Simulation summary

crystal & symmetry & functional & result \\
\hline
KAgZnCl₅ & C2/c & DFT-HSE06 & computed least direct gap 1.26 eV \\
Rb₂Ag₂PdCl₆ & C2/m & r2SCAN+rVV10 & mean Bader charge (Rb) 0.87 e; mean Bader charge (Ag) 0.55 e; mean Bader charge (Pd) 0.62 e; mean Bader charge (Cl) -0.57 e \\
VRuRhGe & I4̄m2 & DFT-r2SCAN & mean Bader charge (V) 1.20 e; mean Bader charge (Ru) -0.60 e; mean Bader charge (Rh) -0.70 e; mean Bader charge (Ge) 0.10 e \\
Ni₅AlP & P4/mmm & DFT-r2SCAN & colour CIELAB (L*) 82; colour CIELAB (a*) 0.00; colour CIELAB (b*) 4; colour CIELAB (C*) 4 \\